* monoclinic CuScW2O8 (C2/c, no. 15): SevenNet-0+D3(BJ) (machine-learned potential) average volume per atom 11.7 Å³ per atom
* CdZrSeO6 (P312): LAK theoretical E_g (direct) 2.113 eV
* marcasite-type iron diselenide: TM theoretical energy gap 0.62 eV [lab value: band gap 0.9 eV]
* Ga3AlP2As2 (R3m): PET-MAD-S 1.6 (machine-learned potential) orientation-averaged phonon thermal conductivity at room temperature 32.84 W m-1 K-1, κ_lat ⊥ c at room temperature 37.99 W m-1 K-1, average lattice thermal conductivity of the isotopically pure crystal at room temperature 33.68 W m-1 K-1
* NaTlCdS2 (C2/m): TPSSh theoretical energy gap 1.78 eV
* cubic Cs2PdH6 (Fm-3m, no. 225): PBEsol average volume per atom 19.4 Å³ per atom
* tetragonal CaLa (P4/nmm, no. 129): mBEEF D(E) averaged from about 0.2 eV below to about 0.2 eV above E_F 1.201 states/eV per atom
* thoreaulite (SnTa2O6): PBEsol enthalpy of formation -2.58 eV per atom